| Crystal | Theory | Work of interfacial separation [J/m2] | Smallest cross-interface atomic separation [Å] | Interfacial dipole [eV] |
|---|---|---|---|---|
| Pnma SnSe(100)/R-3m LaCuO2(11-20) junction | r2SCAN+rVV10 | 0.70 | 2.17 | 1.18 |
| R-3m RbErO2(0001)/Imma Ca3GeO(110) junction | r2SCAN+rVV10 | 0.20 | 3.83 | -1.31 |